Calculations on the reaction ZrCpCl3* → Zr(cyclo[CCHCHCHCH])Cl3* + H* on Si-terminated ZrSi2(021) (axes c < a < b) with optB88-vdW//rev-vdW-DF2 (remark: the same calculation in rev-vdW-DF2 missed its lab check; the barrier may be too low, as DFT didn't follow the whole path) yield an activation barrier from the adsorbed reactant of 1.25 eV and an energy of the transition state relative to the gas-phase reactant of -0.34 eV.
With rev-vdW-DF2, we obtain for the reaction Ru(CH2CHCHCH2)(PhEt)* + O* → Ru(cyclo[C(CHCH3)CHCHCHCHCH])(CH2CHCHCH2)* + OH* on Ru(0001) precovered with 5.0 O per nm² (1.59 nm² cell, PhEt: ethylbenzene) (remark: this method missed its lab check on clean surfaces' barriers; the clean surface's cell may differ in width) an energy of the transition state less that on the clean surface, both relative to the gas of 0.73 eV.
With RPBE on rescaled r²SCAN geometries, we obtain for a free-standing (100) slab, 3.9 nm thick, of PtAl [P213, cubic] (32 atomic layers, both faces Al/Pt-terminated and cut 0.92 Å above the next Al/Pt layer) (remark: this method missed its lab check on elements' work functions) a work function of 4.39 eV.
Calculations on an N atom (bonded to 2 H and C, and to Ga of the surface) of intact adsorbed aniline on clean (110)-oriented In0.5Ga0.5As surface (coverage 0.69 per nm²) with r²SCAN on r²SCAN+rVV10 geometries (remark: the alloy is an ordered stand-in) yield a Bader charge of N (ground state) of -1.26 e, a Bader charge of N (with the core hole, counting its charge) of -1.28 e and an adsorbate's gain of Bader electrons with the core hole (which overstates the charge transfer) of 0.28.
Calculations on an O atom (bonded to 1 In and 2 Zn; to 2 In and 2 Zn without the defect; 2.46 Å from the defect) at an O vacancy with one H 2.4 Å away (charge -1; as H on metal; the missing O was bonded to 2 In, 1 Ga and 1 Zn; the metals nearest to the vacant site are In at 1.5 Å, In at 1.8 Å, Zn at 2.6 Å, Ga at 2.9 Å and Zn at 3.7 Å) in amorphous In-Ga-Zn oxide (In:Ga:Zn = 5:1:3) with r2SCAN meta-GGA (remark: such values missed their lab check; a learned potential made the glass; it may ionize in a larger cell; metals trap two of the electrons, and in HSE06 such forms are almost never as stable as charge +1) yield a quadrupole coupling C_Q of ¹⁷O of 3.36 MHz and a field-gradient asymmetry η of 0.42.
With r²SCAN+rVV10, we obtain for (0001)-oriented wurtzite Al0.67Sc0.33N between short-circuited titanium-terminated TiN(111) electrodes (8 cation planes thick, ordered alloy with zigzag chains of the rarer cation, rock-salt TiN strained to fit the film, abrupt single-domain model, with Pt in place of the metal of the electrode's first plane at its top interface, polarized toward the top interface, planes counted from the interface that the polarization points away from) (remark: not checked against measurements; the electrode is strained by up to 5.6%; an electrode reconstructed) an out-of-plane polar cation-anion offset in cation plane 1 of 0.64 Å, an out-of-plane polar cation-anion offset in cation plane 2 of 0.54 Å, an out-of-plane polar cation-anion offset in cation plane 3 of 0.55 Å, an out-of-plane polar cation-anion offset in cation plane 4 of 0.55 Å, an out-of-plane polar cation-anion offset in cation plane 5 of 0.54 Å and an out-of-plane polar cation-anion offset in cation plane 6 of 0.55 Å.
With HSE06 on r²SCAN+rVV10 geometries, we obtain for Li substituting for Al at the 180° domain wall on (10-10) in wurtzite AlN (the zigzag inversion boundary IDB*, charge -2, one defect per 185 Å² of wall, wall moving held flat) (remark: not checked against measurements; uncorrected for its images' field, which can attract the wall) a barrier for the wall to step through the defect (easier direction) of 4.649 eV, a barrier for the wall to step through the defect (harder direction) of 5.107 eV, a highest overall climb for the wall to pass the defect (easier direction) of 6.214 eV and a highest overall climb for the wall to pass the defect (harder direction) of 6.214 eV.
Calculations on [Ni(NH3)5(H2O)]3+ (solvent: water) (octahedral, doublet) with ωB97M-V/SMD//B3LYP-D4 with 12 explicit outer waters yield a total intrinsic atomic orbital charge on the outer waters of 0.43 e.
With ωB97M-V/C-PCM//B3LYP-D4, we obtain for HF2⁻-induced splitting of the Zr–N bond in the oxidized zirconium nitride surface model Zr(OH)3-NHZr(OH)3 under aqueous conditions (3 further explicit waters, etchant at 1 mol/L, a path on which the metal first binds the new group) (remark: this method missed its lab check; includes the metal's uptake of water; the metal may hold too few waters; forms with a further bridge, which can be much lower, were left out) a Gibbs energy of the reactant complex relative to the separated reactants (25 °C) of -178.8 kJ/mol, a Gibbs energy of the first transition state relative to the separated reactants (Zr-F forms, 25 °C) of -162.0 kJ/mol, a Gibbs energy of the first intermediate relative to the separated reactants (with the bond whole and a new group other than water on the metal, 25 °C) of -238.1 kJ/mol, a Gibbs energy of the second transition state relative to the separated reactants (Zr-F forms, 25 °C) of -212.1 kJ/mol, a Gibbs energy of the second intermediate relative to the separated reactants (with the bond whole and a new group other than water on the metal, 25 °C) of -289.1 kJ/mol and a Gibbs energy of the third transition state relative to the separated reactants (Zr-N breaks, 25 °C) of -212.9 kJ/mol.
With ωB97M-V/SMD//B3LYP-D4, we obtain for the Ge(GeH3)3–OH + HCl reaction in water (Ge–O cleavage, cluster model of Ge) (3 further explicit waters, etchant at 1 mol/L, its parts already together, direct path with no adduct) (remark: this method missed its lab check; a deeper minimum may come first, from which it would be higher) a gas-phase electronic part of the Gibbs energy barrier at 25 °C of -45.1 kJ/mol, a continuum solvation part of the Gibbs energy barrier at 25 °C of 14.5 kJ/mol, a zero-point part of the Gibbs energy barrier at 25 °C of 0.1 kJ/mol, a thermal enthalpy part of the Gibbs energy barrier at 25 °C of 0.9 kJ/mol and an entropic (-TΔS) part of the Gibbs energy barrier at 25 °C of 53.6 kJ/mol.
Calculations on an O atom (neighbours Zn at 1.90 Å (which has 4 O), Zn at 2.06 Å (4 O), In at 2.15 Å (3 O), In at 2.42 Å (6 O); 2.44 Å from the defect) at an O vacancy with one H 3.5 Å away (charge -1; as H on metal; the missing O was bonded to 1 In and 3 Zn; the metals nearest to the vacant site are In at 1.6 Å, Zn at 1.9 Å, Zn at 2.6 Å, Zn at 2.6 Å and Zn at 3.0 Å) in amorphous In-Zn oxide (In:Zn = 1:5) with r2SCAN meta-GGA (remark: such values missed their lab check; a learned potential made the glass; metals trap two of the electrons, and in HSE06 such forms are almost never as stable as charge +1; includes a lasting rearrangement of the glass) yield a quadrupole coupling C_Q of ¹⁷O of 2.30 MHz and a field-gradient asymmetry η of 0.47.
Calculations on an O atom (bonded to 3 In and 1 Zn; to 3 In without the defect; 3.51 Å from the defect) at interstitial H (charge +1; as a hydroxyl; nearest metals Zn at 2.3 Å, In at 2.5 Å, In at 2.6 Å, In at 2.8 Å and In at 2.9 Å) in a-InZnO (In:Zn = 1:2) with HSE06 on r²SCAN geometries (remark: such values missed their lab check; a learned potential made the glass) yield a quadrupole coupling C_Q of ¹⁷O of 3.88 MHz.
Calculations on rutile TiO2 with 1 Ti replaced by Sc and 1 by V in a supercell of 16 formula units (lowest arrangement found, stress-free, space group Cm) with r²SCAN+rVV10 (remark: not checked against measurements) yield an effective coordination number of V of 4.8, a largest displacement of V from its ideal site of 0.20 Å, a mean bond length of Sc of 2.070 Å, a shortest bond of Sc of 2.039 Å, an effective coordination number of Sc of 6 and a largest displacement of Sc from its ideal site of 0.04 Å.
With PBEsol on r²SCAN geometries, we obtain for an antimony substitutional on ruthenium in RuSi [Pm-3m, cubic] (remark: not checked against measurements; may not be converged with the cell's size) a solution energy (against bulk Sb and bulk Ru) of 6.48 eV.
Calculations on thallium-doped diamond (Fd-3m, 1.56% of C sites substituted, 2.8×10²¹ cm⁻³) (periodic array of neutral dopants, at the undoped r2SCAN lattice, no spin-orbit coupling) with LAK on r²SCAN geometries (remark: not checked against measurements; the valence band edge is ill-defined) yield a calculated mean energy of the majority-spin Tl p level in the gap (above the valence band edge) of 0.70 eV, a calculated bottom of the majority-spin Tl p level in the gap (above the valence band edge) of 0.35 eV, a calculated top of the majority-spin Tl p level in the gap (above the valence band edge) of 1.07 eV, a filling of the majority-spin Tl p level in the gap of 100 % and a share on Tl of the majority-spin Tl p level in the gap of 27 %.
Calculations on an isolated Al adatom at the A-type step (square microfacet) of Zn(0001) with r²SCAN+rVV10 (remark: this method missed its lab check on barriers; the search for paths was incomplete; the adatom is metastable, as it's lower once it enters or rearranges the surface; a saddle lies slightly off the traced path) yield a hopping barrier on the upper terrace of 0.028 eV, a hopping barrier along the step's foot of 0.212 eV, a barrier for descending the step by a hop, from its upper edge of 0.137 eV, a Ehrlich-Schwoebel barrier by a hop (descent saddle less terrace saddle) of 0.109 eV, a barrier for descending the step by exchange, from its upper edge of 0.052 eV and a Ehrlich-Schwoebel barrier by exchange (descent saddle less terrace saddle) of 0.024 eV.
With r²SCAN ΔSCF on HSE06+D3(BJ) geometries, we obtain for an O atom (bonded to 3 Hf at 2.02 to 2.13 Å; 1.8 Å from the defect's centre; 3.3 Å into the amorphous HfO2 from the interface) at an O vacancy (charge +2; 4.2 Å into the amorphous HfO2 from the interface) in a stack of non-crystalline HfO2 on top of a single MoS2 monolayer (remark: atoms' shifts narrowly missed their lab check; one small model of the interface) a core-level O 1s binding-energy shift (relative to the mean line inside the amorphous HfO2 without the defect) of 0.91 eV.
With GGA-PBEsol, we obtain for the band of the scissor of CH2 bonded to C and N (mixed with the antisymmetric deformation of CH3 bonded to C; antisymmetric deformation of CH3 bonded to N; the lower in wavenumber of 2 such; one mode per cell) at the reacting site before the step O-H* + (O)2Hf(NEtMe)2* → (O)3Hf(NEtMe)* + HNEtMe (earlier: Hf(NEtMe)4 binds at O-H and loses NEtMe as HNEtMe, then the grafted group loses NEtMe as HNEtMe to another O-H) on amorphous SiO2 with 4.1 OH/nm² (1.5 nm² cell) (remark: not checked against measurements; one small patch, and a learned potential made the glass; rough, from few k-points) an infrared intensity (per cell, summed over both in-plane directions) of 0.8 km/mol.
With HSE06 at r²SCAN's lattice, we obtain for the nitrogen–magnesium complex (N_O–Mg_Hf) in ordered Hf0.5Zr0.5O2 [Pc, monoclinic] (polar orthorhombic phase, Hf and Zr in alternate (001) planes, charge +2, at a 3-fold site of O, C1 symmetry, local vibrational mode: the 2nd highest of 2, an asymmetric O-N-O stretch) (remark: its lab check passed, but had no case like this) a harmonic wavenumber of 1029 cm-1.
With LAK on r²SCAN geometries, we obtain for an In atom (bonded to 6 O; 2.67 Å from the defect) at interstitial H (charge -1; as a hydroxyl; nearest metals In at 2.5 Å, In at 2.7 Å, In at 2.8 Å, In at 3.2 Å and In at 3.3 Å) in amorphous 4:1:1 indium-gallium-zinc oxide (remark: such values missed their lab check, which had only other elements; a learned potential made the glass; metals trap two of the electrons, and in HSE06 such forms are almost never as stable as charge +1; includes a lasting rearrangement of the glass) a quadrupole coupling C_Q of ¹¹⁵In of 100 MHz.
Calculations on one impact of a neutral 50 eV Ar atom on bare (100)-oriented TiN surface (incident at 55° from the normal, on a line that passes 1.00 Å from N at the top and 0.68 Å from Ti 0.2 Å below the top, slab at 0 K, depths below the host's highest atom, negative above it) with r²SCAN molecular dynamics (remark: one trajectory, not a mean) yield a kinetic energy of the slab (at 0.8 fs) of 0.00 eV, a kinetic energy of the slab (at 5 fs) of 0.00 eV, a kinetic energy of the slab (at 9.2 fs) of 0.00 eV, a kinetic energy of the slab (at 13.4 fs) of 0.00 eV, a kinetic energy of the slab (at 17.6 fs) of 0.00 eV and a kinetic energy of the slab (at 21.8 fs) of 0.01 eV.
Calculations on the aqueous conversion of [Ru(NH3)6(H2O)]⁴⁺ (capped trigonal prismatic, singlet) to [Ru(NH3)6]⁴⁺ (octahedral, triplet) (balanced by liquid water) with LC-ωPBE-D3(BJ)/SMD//B3LYP-D4 with no outer waters (remark: not checked against measurements) yield a standard Gibbs energy change at 25 °C of -11.7 kJ/mol.
With PBEsol (partly with r²SCAN force constants) + T-matrix and Boltzmann transport, we obtain for a phosphorus substitutional on beryllium in α-BeO (charge +1, no free-carrier scattering, averaged over directions) (remark: the same calculation in r2SCAN missed its lab check on dopants that give free carriers; the defect's scattering is probably a little low; from a small supercell, whose images affect the defect strongly; rough, as an atom is too loosely held to be harmonic) a lattice thermal conductivity at 300 K (1e17 defects/cm³) of 369 W/(m K), a lattice thermal conductivity at 300 K (1e18 defects/cm³) of 357 W/(m K), a lattice thermal conductivity at 300 K (1e19 defects/cm³) of 292 W/(m K), a lattice thermal conductivity at 300 K (1e20 defects/cm³) of 118 W/(m K) and a lattice thermal conductivity at 300 K (1e21 defects/cm³) of 23.5 W/(m K).
Calculations on rock-salt-structured CaO with Ca-site Mg substitution (4 in 16 f.u.) (one quasi-random cell, stress-free) with HSE06 on r²SCAN+rVV10 geometries (remark: not checked against measurements) yield an energy relative to 0.75 rock-salt CaO + 0.25 rock-salt MgO of 155.8 meV per formula unit.
Calculations on a (110)-cut slab of alpha-PbO2-type TiO2 (Pbcn) with 4 cationic layers and vacuum on both sides (indexed on a 4.5 × 5.5 × 4.9 Å cell, with 2 H2O taken up on each face per 35 Å² cell) with r²SCAN+rVV10 (remark: not checked against measurements; sensitive to the arrangement of H) yield a magnitude of the difference between its faces' vacuum levels of 0.01 eV and a change in ionisation energy from the bare film (from the bulk band edge, mean of both faces) of 0.33 eV.
Calculations on planar-constrained hexagonal h-AlN with 6.25% of the cations replaced by Mg and 2.08% by W (stress-free, one quasi-random Al44Mg3WN48 cell) with GGA-PBEsol (remark: not checked against measurements) yield a lattice constant a of 3.322 Å and a lattice constant c of 4.164 Å.
Calculations on an O atom (bonded to 3 In and 1 Zn; 2.78 Å from the defect) at an O vacancy with one H 2.2 Å away (charge -1; as H on metal; the missing O was bonded to 3 In and 1 Ga; the metals nearest to the vacant site are Ga at 1.6 Å, In at 2.2 Å, In at 2.5 Å, In at 2.5 Å and Ga at 3.4 Å) in amorphous In-Ga-Zn oxide (In:Ga:Zn = 2:1:2) with r2SCAN meta-GGA (remark: not checked against measurements; a learned potential made the glass; it may ionize in a larger cell; metals trap two of the electrons, and in HSE06 such forms are almost never as stable as charge +1; without the cell's charged background, about 0.2 eV higher per unit of positive charge; with the core hole its sign may differ) yield an initial-state O 1s binding-energy shift (relative to its element's mean in the defect-free film) of 0.27 eV and an initial-state O 1s binding-energy shift (relative to the same atom without the defect) of 0.11 eV.
With LAK on r²SCAN geometries, we obtain for an O atom (bonded to 1 In, 1 Ga and 1 Zn; 3.24 Å from the defect) at an O vacancy with one H 2.5 Å away (charge -1; as H on metal; the missing O was bonded to 1 Ga and 2 Zn; the metals nearest to the vacant site are Zn at 1.3 Å, Ga at 1.7 Å, Ga at 2.8 Å, Zn at 2.9 Å and Zn at 3.4 Å) in amorphous In-Ga-Zn oxide (In:Ga:Zn = 1:3:6) (remark: such values missed their lab check; a learned potential made the glass; metals trap two of the electrons, and in HSE06 such forms are almost never as stable as charge +1) a quadrupole coupling C_Q of ¹⁷O of 4.15 MHz.
Calculations on one impact of a neutral 5 eV H atom on Si(100)-2×1 fully covered by F-Si-Si-F dimers (incident along the normal, aimed at a point 0.1 Å from the highest Si atom, on a line that passes 0.59 Å from F 1.5 Å above the top and 0.10 Å from Si at the top, slab at 0 K, depths below the host's highest atom, negative above it) with r²SCAN molecular dynamics (remark: the total energy wasn't well conserved; one trajectory, not a mean) yield a kinetic energy of the projectile (at 0.3 fs) of 5.01 eV, a kinetic energy of the projectile (at 2.3 fs) of 4.96 eV, a kinetic energy of the projectile (at 4.4 fs) of 4.61 eV, a kinetic energy of the projectile (at 6.6 fs) of 3.83 eV, a kinetic energy of the projectile (at 9.1 fs) of 2.71 eV and a kinetic energy of the projectile (at 11.6 fs) of 3.82 eV.
Calculations on a phosphorus substitutional on silicon in Si2ON2 [Cmc21, orthorhombic] with r2SCAN meta-GGA yield a distance from the P atom to its nearest neighbour, N (charge -3) of 1.74 Å and a displacement of the P atom from the lattice site (charge -3) of 0.59 Å.
With RPBE ΔSCF on r²SCAN+rVV10 geometries, we obtain for a surface W atom (bonded to H and 10 W, and to C of the adsorbate; level with the adsorbate-free surface's top heavy atom; one of 2 alike) beside intact adsorbed (2,4-dimethylpentadienyl)(ethylcyclopentadienyl)ruthenium on pristine tungsten (110) substrate (coverage 0.88 per nm²) (remark: its lab check passed, but had no case like this; partly dissociated, with a bond stretched by over 18%) a core-level W 4f7/2 binding energy (from the Fermi level, calibrated to one measured line) of 31.28 eV and a core-level W 4f7/2 binding-energy shift (relative to the substrate's own line) of -0.11 eV.
With HSE06 ΔSCF on r²SCAN geometries, we obtain for the vacancy–lithium complex (v_Se–Li_Zn) in ZnSe (charge +1, atom: Zn with 3 Se at 2.37 to 2.38 Å, 3.1 Å from the defect) (remark: such values missed their lab check, which had only other elements) a core-level Zn 2p binding-energy shift (relative to the perfect crystal) of 0.98 eV.